Calculated properties

Compound & Symmetry & Case & measured & Functional & Remark & Result \\
\hline
Sc4Al3N7 & R-3m & -4.5% biaxial strain in the (0001) plane, other dimensions held & - & DFT-r2SCAN & - & hole mass (harmonic mean over directions) 0.535 m_e; energy relative to the unstrained cell 86.23 meV/atom; mean in-plane stress, positive in tension -33.15 GPa \\
HfZrTiO6 & P3m1 & - & - & PBEsol+U & - & hole mass (harmonic mean over directions) 0.701 m_e \\
4H-CSi & - & (11$\bar{2}$0) biaxial strain, ε = +1% & unstrained CSi (4H, P63mc): hole mass 1 m_e (300 K) & DFT-PBEsol & - & hole mass (harmonic mean over directions) 0.682 m_e; energy relative to the unstrained cell 3.453 meV/atom; mean in-plane stress, positive in tension 5.351 GPa \\
YAlN2 & P-4m2 & - & - & DFT (LDA) & - & hole mass (harmonic mean over directions) 1.162 m_e \\
monoclinic AlO$_3$Sc & C2/m & (001) biaxial strain, ε = -2.25% & - & DFT-PBE & - & hole mass (harmonic mean over directions) 2.044 m_e; energy relative to the unstrained cell 11.44 meV/atom; mean in-plane stress, positive in tension -7.751 GPa \\
TaNb2VO10 & Pm & - & - & DFT-r2SCAN & - & hole mass (harmonic mean over directions) 2.567 m_e \\
tetragonal NbO$_4$Sc & P$\bar{4}$m2 & - & - & DFT-r2SCAN & - & hole mass (harmonic mean over directions) 1.253 m_e \\
orthorhombic As$_3$Ga$_4$P & Amm2 & - & - & DFT-r2SCAN & - & hole mass (harmonic mean over directions) 0.147 m_e \\
monoclinic Cd$_3$S$_3$Se$_2$Zn$_2$ & Cm & under uniaxial strain of +0.75% in the [001] direction & - & DFT-r2SCAN & - & hole mass (harmonic mean over directions) 0.332 m_e; energy relative to the unstrained cell 0.280 meV/atom; uniaxial stress, positive in tension 0.616 GPa \\
H-BLaO$_3$ & - & under uniaxial strain of +2% in the [001] direction & - & DFT-PBEsol & - & hole mass (harmonic mean over directions) 1.412 m_e \\
rhombohedral InN$_2$Sc & R$\bar{3}$m & - & - & DFT (LDA) & - & hole mass (harmonic mean over directions) 0.413 m_e \\
ScTaO4 & Cmc21 & - & - & DFT-PBE & doubtful & hole mass (harmonic mean over directions) 1.481 m_e \\
monoclinic MgNa$_2$Se$_4$Sn & C2/m & - & - & DFT-PBEsol & doubtful: the gap is so narrow that the bands may be inverted & hole mass (harmonic mean over directions) 0.698 m_e \\
Sc2AsN & Cm & - & - & revTPSS & - & hole mass (harmonic mean over directions) 0.495 m_e \\
trigonal S$_5$Se$_3$W$_4$ & P3m1 & (0001) biaxial strain, ε = -2% & - & PBE+D3(BJ) & - & hole mass (harmonic mean over directions) 1.048 m_e; energy relative to the unstrained cell 13.49 meV/atom; mean in-plane stress, positive in tension -5.959 GPa \\
InGaAl3P5 & Imm2 & +2.4% biaxial strain in the (010) plane & - & PBE+D4 & - & hole mass (harmonic mean over directions) 0.310 m_e; energy relative to the unstrained cell 12.63 meV/atom; mean in-plane stress, positive in tension 3.883 GPa \\
cubic O$_4$SiTi & F$\bar{4}$3m & - & - & DFT (LDA) & doubtful & hole mass (harmonic mean over directions) 1.551 m_e \\
rhombohedral Au$_3$Rb$_3$Sb$_2$ & R$\bar{3}$m & uniaxial ε_[0001] = -2.25%, ε$_⊥$ = 0 & - & PBEsol+D3(BJ) & - & hole mass (harmonic mean over directions) 0.299 m_e \\
RbNbN2 & R-3m & - & - & PW91 & - & hole mass (harmonic mean over directions) 0.318 m_e \\
La2TiO5 & Pnma & -1% biaxial strain in the (001) plane & - & DFT-PBEsol & - & hole mass (harmonic mean over directions) 2.163 m_e; energy relative to the unstrained cell 1.615 meV/atom; mean in-plane stress, positive in tension -1.657 GPa \\
Ge2N2O & Cmc21 & -1.5% uniaxial strain along [001] & - & DFT-PBEsol & - & hole mass (harmonic mean over directions) 1.837 m_e; energy relative to the unstrained cell 2.378 meV/atom; uniaxial stress, positive in tension -3.253 GPa \\
cubic AlLaO$_6$PbSn & F$\bar{4}$3m & - & - & DFT-PBE & doubtful & hole mass (harmonic mean over directions) 1.432 m_e \\
hexagonal CaO$_2$Sr & P$\bar{6}$m2 & under uniaxial strain of +2% in the [1$\bar{1}$00] direction & - & WC & - & hole mass (harmonic mean over directions) 0.800 m_e \\
monoclinic Ba$_2$O$_5$Sb$_2$ & P2$_1$/c & +2% biaxial strain in (001), no Poisson relaxation & - & DFT-r2SCAN & doubtful & hole mass (harmonic mean over directions) 1.386 m_e; energy relative to the unstrained cell 6.679 meV/atom \\
tetragonal GeO$_4$Zr & P4/nbm & - & - & DFT-PBEsol & doubtful & hole mass (harmonic mean over directions) 2.543 m_e \\
tetragonal Hf$_3$O$_8$Zr & P$\bar{4}$2m & (001) biaxial strain, ε = +1% & - & GLLB-SC & doubtful & hole mass (harmonic mean over directions) 1.951 m_e \\
Bi$_2$Te$_4$Zn & - & 2D sheet & - & GLLB-SC & - & hole mass (harmonic mean over directions) 0.456 m_e \\
Se & P3121 & +1.5% biaxial strain in the (0001) plane & unstrained Se (trigonal, P3121): hole mass 1.4 m_e (density-of-states) & PBE+D3(BJ) & - & hole mass (harmonic mean over directions) 0.263 m_e; energy relative to the unstrained cell 0.969 meV/atom; mean in-plane stress, positive in tension 0.408 GPa \\
beta-N$_4$Sn$_3$ & - & - & - & rSCAN & doubtful & hole mass (harmonic mean over directions) 2.626 m_e \\
orthorhombic AsGa$_4$P$_2$Sb & Pmm2 & - & - & DFT-PBE & doubtful: the gap is so narrow that the bands may be inverted & hole mass (harmonic mean over directions) 0.072 m_e \\
orthorhombic Ba$_3$O$_9$SnTi$_2$ & Cmmm & under uniaxial strain of +1.2% in the [100] direction & - & DFT-r2SCAN & doubtful & hole mass (harmonic mean over directions) 1.253 m_e \\
spinel CdLu$_2$Se$_4$ & - & (110) biaxial strain, ε = +1% & - & DFT-PBE & - & hole mass (harmonic mean over directions) 0.281 m_e; energy relative to the unstrained cell 1.779 meV/atom; mean in-plane stress, positive in tension 0.898 GPa \\